First-principles data

Within r2SCAN+rVV10, monoclinic nickel cobalt sulfide (NiCoS4) (space group P2/m, no. 10) (remark: metallic, and in good metals electrons carry most of the heat) is found to have a Pugh's ratio B/G of 2.03, a longitudinal speed of sound of 5.12 km/s, a vt of 2.79 km/s, a vm of 3.11 km/s, a θD of 375 K and a minimum phonon thermal conductivity of 0.97 W/(m·K). orthorhombic Nb-Mo-In compound Nb12MoIn3 (space group Pmmm, no. 47) was studied in r2SCAN meta-GGA, where its real part of the dielectric function at 633 nm equals -6.5 and its absorptive part ε2 of the complex permittivity for 633 nm light equals 28. Within r2SCAN meta-GGA, tetragonal Eu-Ir compound Eu4Ir (space group I41/amd, no. 141) is found to have an unscreened Drude plasma energy of 1.87 eV, a lowest plasmon energy of 10.15 eV, a −ε′/ε″ (633 nm) of 0.16, an absorptance averaged over the solar spectrum in the opaque limit of 48 %, a fraction of daylight transmitted by a 10-nm-thick film of 39 % and a hyperbolic window width of 0.00 eV. Within r2SCAN+U+rVV10, monoclinic cesium copper chromium chloride (CsCuCrCl6) (space group C2, no. 5) is found to have a Cu–Cl nearest-neighbor distance of 2.30 Å, a Cr–Cl nearest-neighbor distance of 2.32 Å and a Cs–Cl nearest-neighbor distance of 3.39 Å. Within r2SCAN meta-GGA, L21 InNi2U is found to have an unscreened Drude plasma energy of 3.13 eV, a lowest plasmon energy of 14.33 eV, a −ε′/ε″ (633 nm) of 0.01, an absorptance averaged over the solar spectrum in the opaque limit of 41 %, a fraction of daylight transmitted by a 10-nm-thick film of 25 % and an average imaginary part of the interband relative permittivity (800–2500 nm) of 45. Within r2SCAN+rVV10, hexagonal lanthanum selenide (La3Se5) (space group P63/mcm, no. 193) is found to have a reflectivity for light of wavelength 450 nm of 32 %, a reflectivity for light of wavelength 550 nm of 26 %, a reflectivity for light of wavelength 633 nm of 23 % and a reflectivity for light of wavelength 650 nm of 22 %. monoclinic thallium strontium iodide (TlSr5I5) (space group C2/m, no. 12) was studied in r2SCAN+rVV10, where its number of 6s electrons per thallium atom in filled states equals 1.6, its band center ε_6s − E_VBM of occupied Tl states equals -5.99 eV, its number of 6p electrons per thallium atom in filled states equals 4.3, its band center ε_6p − E_VBM of occupied Tl states equals -0.34 eV, its number of 5p electrons per iodine atom in filled states equals 5.7 and its band center ε_5p − E_VBM of occupied I states equals -4.90 eV. Within r2SCAN+U, rhombohedral CrMn2O24P6Ti3 (space group R3, no. 146) is found to have an E(VB) − E(VB−1) in the spin channel of the valence-band maximum of 1.92 eV and a magnitude of the VBM offset between spin channels of 2.00 eV. Within HSE06 hybrid DFT, trigonal rubidium lithium iron hydride (Rb2LiFeH6) (space group P-3m1, no. 164) is found to have a calculated Eg^dir of 3.52 eV. Within r2SCAN meta-GGA, tetragonal Hf-Ti-Nb-Au compound HfTiNbAu (space group P4mm, no. 99) is found to have a number of 5d electrons per hafnium atom in filled states of 3.1, a centre of gravity of the occupied Hf 5d states with respect to the Fermi energy of -2.00 eV, a number of 3d electrons per titanium atom in filled states of 2.8, a centre of gravity of the occupied Ti 3d states with respect to the Fermi energy of -1.28 eV, a number of 4d electrons per niobium atom in filled states of 4.5 and a centre of gravity of the occupied Nb 4d states with respect to the Fermi energy of -1.45 eV. tetragonal Y-Hf-In compound Y4HfIn5 (space group P4/mmm, no. 123) was studied in r2SCAN meta-GGA, where its partial DOS of Y 4d states at EF per eV and Y atom equals 0.54, its partial DOS of Hf 5d states at EF per eV and Hf atom equals 0.77, its partial DOS of In 5s states at EF per eV and In atom equals 0.055 and its partial DOS of In 5p states at EF per eV and In atom equals 0.18. Within r2SCAN with spin–orbit coupling, elpasolite-type F6GaH8N2Na is found to have a SOC-induced split-off energy of the valence band of 0.032 eV, a VB spin splitting of 0.00 meV, a valence-band spin-splitting constant of 0.00 eV Å, a CB spin splitting of 0.00 meV and a spin-splitting strength α in the conduction band of 0.00 eV Å. Within r2SCAN+rVV10 shifted to the HSE06 gap, triclinic C12H10BrCuN6 (space group P-1, no. 2) is found to have a long-wavelength refractive index of 1.93, an optical permittivity ε_opt of 3.71, an index of refraction n for 589 nm light of 2.05, a double refraction at long wavelengths of 0.434, an optical birefringence at 589 nm of 0.553 and a direct absorption onset at α = 1 μm⁻¹ of 2.52 eV. orthorhombic calcium scandium germanide (CaScGe2) (space group Amm2, no. 38) was studied in r2SCAN meta-GGA, where its ε″ (interband, 3 eV) equals 18 and its ε″ (interband, 5 eV) equals 8.5. triclinic sodium manganese oxide (Na4MnO4) (space group P-1, no. 2) was studied in r2SCAN+U, where its volume equals 13.3 A^3/atom. rhombohedral yttrium silver titanium selenide (Y3Ag3TiSe8) (space group R-3m, no. 166) was studied in r2SCAN+rVV10, where its number of 4d electrons per silver atom in filled states equals 9.9, its band center ε_4d − E_VBM of occupied Ag states equals -3.17 eV, its number of 4d electrons per yttrium atom in filled states equals 1.8, its number of 3d electrons per titanium atom in filled states equals 2.5, its band center ε_3d − E_VBM of occupied Ti states equals -2.72 eV and its number of 4p electrons per selenium atom in filled states equals 4.7. Within r2SCAN meta-GGA, MgHfZr (space group I4mm) is found to have a magnitude of e²qQ/h at the Hf site of 91.6 MHz, a Hf NQR frequency ν_NQR (highest line) of 19.6 MHz, a Vzz at the Zr nucleus of -2.47 ×10²¹ V/m², an EFG asymmetry parameter η at the Zr site of 0.00, a magnitude of e²qQ/h at the Zr site of 10.5 MHz and a Zr NQR frequency ν_NQR (highest line) of 3.16 MHz. triclinic C6H7BrClN (space group P-1, no. 2) was studied in r2SCAN+rVV10, where its average C Bader charge equals 0.06 e, its average H Bader charge equals 0.26 e, its average N Bader charge equals -1.18 e, its average Br Bader charge equals -0.74 e and its average Cl Bader charge equals -0.25 e. Within r2SCAN meta-GGA, orthorhombic La-Rh-Al compound La2Rh3Al5 (space group Ibam, no. 72) is found to have a volume of 19.1 A^3/atom. Within r2SCAN+rVV10, Cd2AsBr (space group I-42d) is found to have a Vzz at the Br nucleus of 0.90 ×10²¹ V/m², an EFG asymmetry parameter η at the Br site of 0.00, a magnitude of e²qQ/h at the Br site of 6.74 MHz and a Br NQR frequency ν_NQR (highest line) of 3.37 MHz. Within r2SCAN meta-GGA, trigonal Y-Sc-Zn compound Y2ScZn3 (space group P-3m1, no. 164) (remark: metallic, and in good metals electrons carry most of the heat) is found to have a Pugh's ratio B/G of 1.72, a longitudinal speed of sound of 4.78 km/s, a vt of 2.74 km/s, a vm of 3.04 km/s, a θD of 327 K and a minimum phonon thermal conductivity of 0.74 W/(m·K). Within r2SCAN+rVV10, triclinic ReH7C2O5 (space group P-1, no. 2) is found to have a number of 2p electrons per oxygen atom in filled states of 4.7 and a band center ε_2p − E_VBM of occupied O states of -2.63 eV. Within r2SCAN+rVV10, triclinic C12H12BIN8Pb (space group P-1, no. 2) is found to have an elastic constant C45 of -0.3 GPa, an elastic constant C46 of 0.1 GPa and an elastic constant C56 of 0.3 GPa. Within r2SCAN meta-GGA, Bi2Cu2PuO4S2 (space group I4/mmm) is found to have a formation energy per atom of -1.52 eV atom⁻¹. Within r2SCAN meta-GGA, tetragonal Zr-Ti-Cu compound ZrTi2Cu (space group P4/mmm, no. 123) is found to have a reflectivity for light of wavelength 450 nm of 56 %, a reflectivity for light of wavelength 550 nm of 59 %, a reflectivity for light of wavelength 633 nm of 58 % and a reflectivity for light of wavelength 650 nm of 59 %. orthorhombic sodium copper scandium fluoride (Na2CuScF7) (space group Pnma, no. 62) was studied in r2SCAN meta-GGA, where its hole effective mass along b equals 9.7 m_e. Within r2SCAN+U, Li9Co7O16 (space group P-1) is found to have a volume of 8.0 A^3/atom. tetragonal Ba-Ca-Au compound BaCa3Au4 (space group P4/mmm, no. 123) was studied in r2SCAN meta-GGA, where its ε″ (interband, 0.5 eV) equals 49, its ε″ (interband, 0.75 eV) equals 24, its ε″ (interband, 1 eV) equals 10, its ε″ (interband, 1.25 eV) equals 6.7, its ε″ (interband, 1.5 eV) equals 5.2 and its ε″ (interband, 2 eV) equals 4.5. orthorhombic GeRuSe (space group Pmn21, no. 31) was studied in r2SCAN meta-GGA, where its electron DOS effective mass equals 1.6 m_e, its CB effective density of states at 300 K equals 5.3e+19 per cm³, its ΔE to next CB equals 0.23 eV, its mh* equals 1.3 m_e, its m*_DOS,h equals 3.7 m_e and its VB effective density of states at 300 K equals 1.8e+20 per cm³. monoclinic Mg-Ni-Ag compound Mg8NiAg2 (space group C2/m, no. 12) was studied in r2SCAN meta-GGA, where its hyperbolic window width equals 0.00 eV and its average imaginary part of the interband relative permittivity (800–2500 nm) equals 37. Within r2SCAN meta-GGA, Ti2Ru3Si (space group Cmmm) is found to have a number of 3d electrons per titanium atom in filled states of 2.7, a centre of gravity of the occupied Ti 3d states with respect to the Fermi energy of -2.93 eV, a number of 4d electrons per ruthenium atom in filled states of 7.4, a centre of gravity of the occupied Ru 4d states with respect to the Fermi energy of -3.12 eV, a number of 3p electrons per silicon atom in filled states of 2.8 and a centre of gravity of the occupied Si 3p states with respect to the Fermi energy of -4.70 eV. tetragonal GePd2SiY (space group P4/nmm, no. 129) was studied in r2SCAN meta-GGA, where its ε″ (interband, 0.5 eV) equals 64, its ε″ (interband, 0.75 eV) equals 34, its ε″ (interband, 1 eV) equals 24, its ε″ (interband, 1.25 eV) equals 23, its ε″ (interband, 1.5 eV) equals 19 and its ε″ (interband, 2 eV) equals 11.